formula & symmetry & system & method & result \\
\hline
Sc$_3$Rh$_2$Pt & P4/mmm & - & PET-MAD-S 1.6 (machine-learned potential) & bulk modulus 131 GPa \\
Gd3RbTl2S6 & C2/m & - & SevenNet-l3i5 (machine-learned potential) & formation energy -1.6 eV/atom \\
VMoGe$_4$ & C2/m & - & hybrid DFT (HSE06) & calculated band gap 0.0 eV \\
NaLiCdTiO4 & I-4 & +3% biaxial strain in the (001) plane & DFT-PBEsol & lowest optical phonon at the zone centre (negative if imaginary) 128.1 cm⁻¹; mean electronic relative permittivity 3.669; long-wavelength refractive index (mean over directions) 1.916; birefringence (extraordinary less ordinary index) 0.032 \\